Computed values

When AuHg2InS4 in Pmn2_1 is calculated with HSE06, the calculated E_gap is 1.71 eV.
When Co3Cu2In in C2/m is calculated with PBEsol, the crystal density is 9.417 g cm⁻³, the average distance from each atom to its closest neighbor is 2.485 angstrom, the lattice parameter along the a axis is 8.354 angstrom, the lattice parameter b is 3.575 angstrom, the unit-cell parameter c is 5.292 angstrom and the interaxial angle β in the conventional cell is 110.9 deg.
When Bi2GeO5 in Cmc2_1 (-1% (100) biaxial strain) is calculated with HSE06, the calculated E_gap is 3.81 eV. Experimentally, Bi2GeO5 (orthorhombic, Cmc21) has an optical gap of 3.35 eV (powder, nanostructure, from absorption edge near 370 nm, nanosheet microflowers, UV-vis diffuse reflectance).
We ran PBEsol on BaSrSeTe in R3m and found that its volume per atom is 35.7 Å3/atom.
When AlBN2 in Pmma is calculated with PBE0@PBE, the calculated lowest direct band-gap energy E_dir is 4.782 eV.
When Ba2IrRhNb2F2 in P-4m2 (on the lattice of Ba2IrRhSb2F2) is calculated with PBEsol, the DOS within ~0.2 eV of E_F is 1.052 states/eV per atom.
When C4Si2TiW in P3m1 (P3m1 ordered phase, 30% dissimilar pairs) is calculated with WC (remark: doubtful: the average over energy may be far from the value at the Fermi level itself, and can even change the other way), the DOS within ~0.4 eV of E_F is 0.332 states/eV per atom.
When BiC3LuN6 in R3 (+2% (0001) biaxial strain) is calculated with HSE06, the calculated lowest direct band-gap energy E_dir is 4.086 eV, the strain-induced change in total energy is 2.886 meV per atom and the average in-plane stress (σ_xx + σ_yy)/2 (tensile > 0) is 1.590 GPa.
We ran MACE-MPA-0 (machine-learned potential) on Al4Rh2Ru in R3m and found that its E_f is -0.39 eV/atom.
We ran r2SCAN on Ba3CaTe4 in P4/mmm and found that its calculated lowest direct band-gap energy E_dir is 1.897 eV.
When Mn3Pt5 in P2/m (+1% (001) biaxial strain) is calculated with PET-OMat-S (machine-learned potential), the volume per atom is 15.3 Å3/atom.
We ran SCAN+rVV10 on PuCl3 (plutonium trichloride) in P6_3/m and found that its maximum atom-resolved spin moment is 5.041 μ_B.
When A15 PdV3 is calculated with r2SCAN+D3(BJ), the DOS within ~0.2 eV of E_F is 1.492 states/eV per atom.
We ran AM05 on MgPb2ZnTe4 in Pmm2 and found that its hole effective mass (harmonic mean over directions) is 0.411 m0.
When ordered Mg0.4Hg0.6Te in I-4m2 is calculated with HSE06, the calculated lowest direct band-gap energy E_dir is 1.051 eV.
We ran vdW-DF on Ba2AuSe2Br in R-3m and found that its calculated E_gap is 2.18 eV.
We ran HSE06 on F2H2OV2 in C2/c (shear strain of +3.6% between the [010] and [001] directions) and found that its calculated E_gap is 2.78 eV.
When CHf3N2 in C2/m is calculated with WC (remark: doubtful: it includes the strain energy of another functional's geometry), the total energy minus that of the C2/m configuration in which 50% of pairs are unlike is 9.224 meV per atom.
When AgAl6CoRu2 in Amm2 (under an applied pressure of 5 GPa) is calculated with r2SCAN, the lattice parameter along the a axis is 4.351 angstrom, the lattice parameter b is 4.354 angstrom, the unit-cell parameter c is 14.10 angstrom, the crystal density is 6.601 g cm⁻³, the average distance from each atom to its closest neighbor is 2.522 angstrom and the shortest center-to-vertex distance in the Ag coordination polyhedron is 2.556 angstrom.
When CoIrMgZr in P4/nmm is calculated with r2SCAN, the volume per atom is 16.0 Å3/atom.
We ran rev-vdW-DF2 on S2Se4TaZr2 in P3m1 (cell parameters taken from TaMo2S2Se4) and found that its calculated E_gap is 0.00 eV.
When MnS2 (manganese disulfide) in P6_3mc (-3.6% (0001) biaxial strain) is calculated with optB88-vdW, the DOS within ~0.2 eV of E_F is 0.462 states/eV per atom, the spin polarization around the Fermi energy is -18.66 % and the maximum atom-resolved spin moment is 2.613 μ_B. When unstrained MnS2 (pyrite, Pa-3) is measured, the ordered moment is 5 μB (for Mn).
When Hg2U in P6/mmm (+3.6% (0001) biaxial strain) is calculated with MACE-MPA-0 (machine-learned potential), the wavenumber of the lowest-lying optical phonon at the Brillouin zone centre (negative if imaginary) is 44.16 cm-1.
When ZrMo2SnSe8 in P2/m is calculated with rev-vdW-DF2, the volume per atom is 22.9 Å3/atom.